Computed values

r2SCAN meta-GGA gives Al4Pt3RhY2 (P-4m2, No. 115) a bulk modulus of 140 GPa. HSE06 hybrid DFT gives CsO8S2Sb (P212121, No. 19) a computed least direct gap of 5.68 eV, a computed band gap with spin-orbit coupling of 5.57 eV and a computed least direct gap with spin-orbit coupling of 5.59 eV. r2SCAN meta-GGA predicts that SrAu2ZnAl (I-4m2) has a reflectance (450 nm) of 69 %, a reflectance (550 nm) of 71 %, a reflectance (633 nm) of 66 % and a reflectance (650 nm) of 67 %. r2SCAN meta-GGA predicts that InMo4S8 (F-43m, No. 216) has a mean Bader charge (In) of 1.34 e, a mean Bader charge (Mo) of 1.29 e and a mean Bader charge (S) of -0.81 e. r2SCAN meta-GGA predicts that InRhSc (Cmcm, No. 63) has a colour CIELAB (L*) of 76, a colour CIELAB (a*) of 4, a colour CIELAB (b*) of 3 and a colour CIELAB (C*) of 5. r2SCAN+rVV10 gives Ba3BPS7 (Pnma) a mean Bader basin volume (Ba) of 26.5 Å³, a mean Bader basin volume (B) of 4.7 Å³, a mean Bader basin volume (P) of 9.8 Å³ and a mean Bader basin volume (S) of 30.4 Å³. r2SCAN meta-GGA predicts that Ca2IrRh3Sn4 (P-4m2, No. 115) has a field gradient Vzz (Ca) of 0.56 ×10²¹ V/m², a field gradient's asymmetry (Ca) of 0.46, a quadrupole coupling size (Ca) of 0.552 MHz and a highest NQR line (Ca) of 0.116 MHz. r2SCAN meta-GGA predicts that B4IrRu4Y2 (Fmmm, No. 69) has a states at Fermi level with spin-orbit coupling of 0.54 per eV per atom and a cohesive energy with spin-orbit coupling of 6.41 eV/atom. r2SCAN meta-GGA predicts that Ag2Mg3Y (P6/mmm, No. 191) has an interband ε2 (3 eV) of 6.0 and an interband ε2 (5 eV) of 4.2. r2SCAN meta-GGA predicts that CCo2Sc2Si2 (C2/m, No. 12) has a quadrupole coupling size (Co) of 26.1 MHz, a highest NQR line (Co) of 5.59 MHz, a field gradient Vzz (Si) of 2.76 ×10²¹ V/m², a field gradient's asymmetry (Si) of 0.25, a field gradient Vzz (C) of -3.08 ×10²¹ V/m² and a field gradient's asymmetry (C) of 0.47. Measurements on FeHO5S (phase not stated) find a refractive index of 1.804 (at 589 nm, middle principal value). r2SCAN+U shifted to the HSE06 gap predicts that tavorite-type FeHO5S has a refractive index at 589 nm (perpendicular to the bc plane) of 1.82, a refractive index at 589 nm (along b) of 1.86 and a refractive index at 589 nm (along c) of 1.90. r2SCAN+U predicts that Br6KMgU (P-31c, No. 163) has a nearest neighbours (Mg–Br) of 2.70 Å, a nearest neighbours (U–Br) of 2.93 Å and a nearest neighbours (K–Br) of 3.30 Å. r2SCAN meta-GGA predicts that CuSbZr2 (P21/m, No. 11) has an absorption of a small sphere in water (400 to 700 nm) of 13 μm²/μm³ and an absorption of a small sphere in water (700 to 1350 nm) of 7.1 μm²/μm³. r2SCAN meta-GGA predicts that Au6Ba12Pd (R-3, No. 148) has a nearest neighbours (Ba–Pd) of 3.13 Å and a nearest neighbours (Ba–Au) of 3.22 Å. r2SCAN+rVV10 shifted to the HSE06 gap predicts that AsFO (P21, No. 4) has a refractive index at 589 nm (nearly perpendicular to the bc plane) of 1.72, a refractive index at 589 nm (at 3° from c) of 1.77 and a refractive index at 589 nm (along b) of 1.80. r2SCAN+rVV10 predicts that AsBa2BiZn (Cmc21, No. 36) has a bulk modulus of 37 GPa. r2SCAN meta-GGA predicts that Cu2MgMnS4 (I-42m, No. 121) has a mean Bader basin volume (Cu) of 13.3 Å³, a mean Bader basin volume (Mg) of 6.4 Å³, a mean Bader basin volume (Mn) of 12.5 Å³ and a mean Bader basin volume (S) of 27.2 Å³. r2SCAN meta-GGA predicts that PTeZr2 (R3m, No. 160) has a colour CIELAB (L*) of 69, a colour CIELAB (a*) of 3, a colour CIELAB (b*) of 4 and a colour CIELAB (C*) of 5. r2SCAN+U predicts that Fe5O12Yb3 garnet has a mean Bader charge (Yb) of 2.18 e, a mean Bader charge (Fe) of 1.84 e and a mean Bader charge (O) of -1.31 e. r2SCAN meta-GGA predicts that Cr4N (I41md, No. 109) has a largest spin moment within a sphere of 2.58 μB, a mean spin splitting in the top 1 eV of filled states of 0.165 eV, a mean spin splitting in the bottom 1 eV of empty states of 0.21 eV, a largest spin polarisation of a current of 61 % and a best other order less best altermagnet of 104 meV per magnetic atom. r2SCAN+U+rVV10 gives Cl9Fe2Rb3 (P-3m1, No. 164) a magnetic moment of 0.00 μB/atom. r2SCAN meta-GGA gives GaPt3Si4Sr2 (P-4m2, No. 115) a quadrupole coupling size (Ga) of 27.8 MHz and a highest NQR line (Ga) of 13.9 MHz. r2SCAN meta-GGA predicts that FeRh4ZnGa2 (P4/mmm) has a log moment slope with log volume of 0.32 and a hydrostatic bulk modulus of 213 GPa. r2SCAN meta-GGA predicts that CrMgS8V3 (R3m, No. 160) has a log moment slope with log volume of 0.41 and a hydrostatic bulk modulus of 68.8 GPa.